Crystal, Symmetry, Theory, Calculated band gap [eV]
LiGeTaO5, "C2/c, No. 15", HSE, 5.49
Al5As3Se3, "Cm, No. 8", HSE, 2.18